W on Hf's site near the interface of amorphous HfO2 on monolayer WSe2, 1.8 Å into the amorphous HfO2 from interface 1, at a site bonded to 5 O by HSE06+D3(BJ) (remark: one site in one model; includes a wider rearrangement of the stack; not converged with the cell's size; this method missed its lab check) -> disproportionation energy U_eff for 2 D^q → D^(q+1) + D^(q−1), q = 0 0.42 eV, disproportionation energy U_eff for 2 D^q → D^(q+1) + D^(q−1), q = -1 -0.07 eV
NH2- and NH-bearing amorphous Si3N4 in reconstructed form, with HF added at 1.7 per nm², recoil ejection of Si(NH2)2 from the surface, Si(NH2)2 with 2 Si-N bonds to the surface given a translational kick straight out along the normal, its Si starting 1.98 Å under the highest atom, in a 1.16 nm² cell at 0 K by r2SCAN (remark: not checked against measurements; a learned potential made the glass) -> ΔE for removal of neutral Si(NH2)2 to infinity (all atoms frozen) 8.83 eV
the reaction MoOCl4* → MoCl4* + O* on Si-terminated Mo3Si(110) precovered with 5.2 I per nm², 1.35 nm² cell by RPBE//rev-vdW-DF2 (remark: the layer rearranges into a higher form than its reference, and a lower one may exist; it binds differently on the clean surface) -> transition-state energy relative to that on the clean surface, both referenced to the gas phase 2.77 eV
Al2Lu in Fd-3m, interstitial N next to a vacancy of Al by RPBE + defect scattering theory (remark: not checked against measurements) -> residual resistivity per atomic percent in the dilute limit 43.8 μΩ cm per at.%
TiN(332) in Fm-3m, bulk-terminated steps on Ti-terminated (111) terraces, second most stable edge termination in PBEsol at chemical potentials midway between the elemental limits, lowest-coordinated atom Ti (CN = 2), N deficit of 0.33 per step period versus bulk plus terraces by r2SCAN+rVV10 on rescaled PBEsol geometries (remark: not checked against measurements; run without spin, though a magnetic state lies lower) -> γ_surf (chemical potentials midway between the pure elements' limits) 4.58 J m-2
amorphous In-Ga oxide (In:Ga = 1:2), Ga atom (bonded to 5 O; 2.95 Å from the defect) at an O vacancy with one H 3.4 Å away (charge +1; as H on metal; the missing O was bonded to 1 In and 3 Ga; the metals nearest to the vacant site are Ga at 1.8 Å, Ga at 2.0 Å, Ga at 2.2 Å, In at 2.7 Å and Ga at 3.3 Å) by r2SCAN (remark: such values missed their lab check; a learned potential made the glass) -> ⁷¹Ga quadrupole coupling constant (C_Q) 11.2 MHz, quadrupolar asymmetry 0.46
amorphous HfO2 with 6.7 F per nm², O atom (bonded to C, and to Hf of the surface) of intact adsorbed Mo(CO)6, coverage 0.84 per nm² by r2SCAN+rVV10 (remark: one small patch, and a learned potential made the glass; the surface is metastable, as it has a lower form) -> bond distance R(O–C) 1.16 Å, O–Hf(surf) bond length 2.38 Å, vertical distance above the highest heavy atom of the adsorbate-free surface -0.4 Å
aqueous conversion of [Nb(C6H4O2)(C6H5O2)(OH)2(H2O)] (distorted octahedral, singlet, ligand bound by 3 phenolic O, protonated at phenolic O) to [NbO(C6H5O2)2(OH)(H2O)] (octahedral, singlet, ligand bound by 2 phenolic O and 1 phenolic OH, protonated at coordinated phenolic O and phenolic O), balanced by liquid water; ligand, in any protonation state: catecholate by LC-ωPBE-D3(BJ)/SMD//B3LYP-D4 with no outer waters (remark: not checked against measurements) -> ΔG° at 25 °C 3.2 kJ/mol
otherwise Cl-covered Ge(001)-2×1, band of the symmetric Si-H stretch of SiH3 bonded to Ge (one mode per cell) at the reacting site after the step SiH4(g) → SiH3* + H* (at the two atoms of one dimer (bare Ge and bare Ge)), 2.6 nm² cell by r2SCAN+rVV10 (remark: the product may have lower forms) -> average bond length for the stretching mode 1.480 Å, Cartesian interatomic force constant along the bond 17.2 eV/Å²
uncovered (111) face of copper, surface Cu atom (bonded to H and 9 Cu, and to Sb of the adsorbate; 0.1 Å above the adsorbate-free surface's top heavy atom; one of 2 alike) beside reacted SbH3 (split into H2Sb (on Cu) and H (on Cu)), surface coverage 1.14 nm⁻² by PBEsol ΔSCF on r2SCAN+rVV10 geometries (remark: its lab check passed, but had no case like this; other products may be lower) -> Cu 2p3/2 binding energy (referenced to the Fermi level, calibrated to one measured line) 933.00 eV, binding energy offset of the copper 2p3/2 photoemission peak from the substrate's own peak 0.19 eV
Rh(111) surface carrying 8.0 adsorbed bromine atoms per nm², with no termination before adsorption, removal of one surface atom as RhBr3(g), 0.75 nm² surface cell by r2SCAN+rVV10 (remark: not checked against measurements; an upper bound; r2SCAN+rVV10's magnetism here may be an artefact) -> lowest-energy removal cost among the sites examined, any ligands taken off the surface 5.40 eV
a-Ga-Zn-O (cation ratio Ga:Zn = 2:1), O atom (bonded to 3 Ga; 3.88 Å from the defect) at interstitial H (charge +1; as a hydroxyl; nearest metals Zn at 2.4 Å, Ga at 2.5 Å, Ga at 2.8 Å, Ga at 2.8 Å and Ga at 2.9 Å) by LAK on r2SCAN geometries (remark: such values missed their lab check; a learned potential made the glass; includes a lasting rearrangement of the glass) -> ¹⁷O quadrupole coupling constant (C_Q) 4.11 MHz
the aqueous cleavage of the Si-Si bond of SiF-Si at a corner of a ten-atom cage cut from silicon and capped with H, as on a (111) face (a cluster model of silicon) by acid hydrolysis with H3O⁺, 3 further explicit waters, etchant at 1 mol/L, associative path by PBE0-D3(BJ)/SMD//B3LYP-D4 (remark: this method missed its lab check; no saddle was found, so a constrained structure stands in for it; probably too high, as the hydronium must stay beside the bond) -> G(TS2) − G(separated reactants) for Si–Si cleavage with H transfer at 25 °C 165.9 kJ/mol
the reaction Ni(CH2CHCH2)2* → Ni(CH2CHCH2)(CH2CHCH)* + H* on Ni/Si-terminated NiSi(111) precovered with 2.6 N(CH3)2 per nm², 1.16 nm² cell by rev-vdW-DF2 (remark: this method missed its lab check on clean surfaces' barriers; the layer rearranges into a higher form than its reference, and a lower one may exist) -> activation energy from the adsorbed reactant 0.78 eV
uncovered (0001) face of ruthenium, C atom (in C9H15Pt; bonded to H, 2 C and Pt, and to Ru of the surface; C-C 1.46 to 1.48 Å, C-Pt 2.41 Å, C-surface Ru 2.32 Å; one of 2 alike) of the adsorbed product of the step Pt(MeCp)Me3 → C9H15Pt* + H* (Pt(MeCp)Me3 dissociates at a C-H bond of the ring's methyl), surface coverage 0.99 nm⁻² by RPBE ΔSCF on r2SCAN+rVV10 geometries (remark: not checked against measurements; the product may have lower forms) -> core-level C 1s binding-energy shift (relative to C bonded to H, 2 C and Pt in gaseous Pt(MeCp)Me3, C-C 1.43 Å, C-Pt 2.33 Å, after adding the adsorbate-free surface's work function) -0.06 eV
bilayer of GaSe-type Ga2SeTe (Se-Ga-Ga-Te from the bottom) on GaSe-type Ga2SeTe (Te-Ga-Ga-Se from the bottom) in AbbA AbbA stacking, stacking written from the bottom layer up, anion sites capitalized by optB86b-vdW (remark: not checked against measurements; sensitive to the choice of valence shells) -> ΔE_stack w.r.t. AbbA BccB 85.52 meV per unit cell, interlayer distance between facing atomic planes 3.876 Å